First-principles data

formula & space group & system & functional & result \\
\hline
Ti$_3$Ru(110) & Fm$\bar{3}$m, cubic & t$_{film}$ = 4.4 Å & PBEsol+DMFT & highest long-lived on-site d-electron moment in the paramagnetic (PM) phase 0.878 Bohr magnetons; maximum instantaneous local moment of a d shell 1.840 Bohr magnetons; quasiparticle mass renormalisation 1.544 \\
LaRhBN(001) & P4/nmm, tetragonal & t$_{film}$ = 14.9 Å & PBEsol+DMFT & highest long-lived on-site d-electron moment in the paramagnetic (PM) phase 0.000 Bohr magnetons; maximum instantaneous local moment of a d shell 1.222 Bohr magnetons; quasiparticle mass renormalisation 1.021 \\
Ti$_4$MoAl$_3$ & P4/mmm, tetragonal & - & PBEsol+DMFT & highest long-lived on-site d-electron moment in the paramagnetic (PM) phase 0.170 Bohr magnetons; maximum instantaneous local moment of a d shell 1.681 Bohr magnetons \\
MnNiP & P4/nmm, tetragonal & - & PBEsol+DMFT & highest long-lived on-site d-electron moment in the paramagnetic (PM) phase 3.101 Bohr magnetons; maximum instantaneous local moment of a d shell 3.362 Bohr magnetons \\